[HSE06] O-deficient site (V_O) with 2 H added, close to the a-Al₂O₃/a-SiO₂ interface, 2.6 Å into the amorphous Al2O3 from interface 1 (remark: one site in one model; not checked against measurements): binding energy of 2 H atoms relative to separate interstitials 2.1 Å into amorphous Al₂O₃ (positive if bound), Fermi level at the amorphous Al₂O₃ conduction-band edge = -0.46 eV